{"compound": "intermetallic CoCu(001)", "space_group": "P2/m, no. 10", "system": "22.3-Å-thick slab", "method": "SevenNet-0 (machine-learned potential)", "surface energy per unit area [J/m²]": 1.53}
{"compound": "TaMoS4", "space_group": "P-6m2", "system": "W substituting for Mo, under +1% of biaxial strain in the (0001) plane, 1 in 4", "method": "PBE+D3(BJ)", "unit-cell edge length a [Å]": 3.260, "cell length c [Å]": 11.99, "mean distance between the dopant and its 6 nearest neighbours [Å]": 2.422, "ΔV/V (per-atom volumes) [%]": 0.076}
{"compound": "A7 elemental antimony", "system": "O_i (q = 0) center, 32-atom supercell, elemental reference states", "method": "DFT (PBEsol)", "E_f [eV]": -0.90}
{"compound": "Li4NiPdAs4", "space_group": "C2/m", "system": "(100) surface, 18.9 Å film", "method": "PW91", "density of states within about 0.2 eV of the Fermi energy [states/eV per atom]": 0.202}
{"compound": "tungsten molybdenum silicide (W3MoSi8)", "space_group": "Pmmm, no. 47", "system": "V_W (q = 0) center (site 2 of 2), 24-atom host supercell", "method": "DFT (PBE)", "remark": "doubtful: the average over energy may be far from the value at the Fermi level itself, and can even change the other way", "density of states within about 0.4 eV of the Fermi energy [states/eV per atom]": 0.157}
{"compound": "Mg3O2Se", "space_group": "P-3m1, no. 164", "method": "DFT (PBE)", "unit-cell edge length a [Å]": 3.306, "cell length c [Å]": 8.271}
{"compound": "galena (PbS)", "space_group": "Fm-3m", "method": "DFT (r2SCAN)", "unit-cell edge length a [Å]": 5.975, "measured": "a = 5.936 Å (cubic, 299 K)"}
{"compound": "HgZnTe2", "space_group": "P3m1", "method": "RPBE+D3(BJ)", "calculated band-gap energy [eV]": 0.35}
{"compound": "3R-moly disulfide", "space_group": "R3m, no. 160", "system": "atomically thin sheet, layer count 4", "method": "DFT (r2SCAN)", "remark": "doubtful", "electron affinity χ [eV]": 4.23, "measured": "MoS2 (P63/mmc): electron affinity = 4 eV"}
{"compound": "hafnium titanate", "space_group": "Pmc21, no. 26", "system": "O_i (q = 0) center, 24-atom host supercell", "method": "HSEsol", "calculated largest eigenvalue gap in the neighborhood of the Fermi level [eV]": 4.393, "calculated HOMO-LUMO gap [eV]": 4.393, "measured": "HfTiO4 (orthorhombic, Pbcn): optical gap = 3.42 eV (film, annealed, indirect allowed transition, XPS Hf:Ti 0.38:0.62, optical absorption)"}
{"compound": "ditantalum carbide", "system": "(10-10) surface slab, ≈8 Å thick, Ta → Nb substitution at the outermost Ta sites", "method": "DFT (PBE)", "density of states within about 0.2 eV of the Fermi energy [states/eV per atom]": 0.756}
{"compound": "Cs2O6BrCl", "space_group": "Cm", "system": "(010) surface, 12.8 Å film", "method": "MACE-MPA-0 (machine-learned potential)", "surface energy per unit area [J/m²]": 0.18}
{"compound": "dibismuth tritelluride", "space_group": "R-3m, no. 166", "system": "atomically thin sheet, layer count 2", "method": "PBE+D3(BJ)", "ionisation energy [eV]": 4.95, "measured": "Bi2Te3 (R-3m): ionisation energy = 5.3 eV (photoemission threshold)"}
{"compound": "Hf2GeSiO8", "space_group": "C2/m, no. 12", "method": "DFT (PBEsol)", "reciprocal of the direction-averaged inverse hole effective mass [m_e]": 1.687}
{"compound": "Mg2Cd2Se3Te(11-20)", "space_group": "P3m1, no. 156", "system": "4.4-Å-thick slab", "method": "RPBE", "remark": "doubtful: it includes the strain energy of another functional's geometry", "surface energy per unit area [J/m²]": 0.20}
{"compound": "spinel nickel cobalt sulphide", "system": "P_S center, doped with 6.25% phosphorus", "method": "DFT (PBEsol)", "density of states within about 0.4 eV of the Fermi energy [states/eV per atom]": 0.538}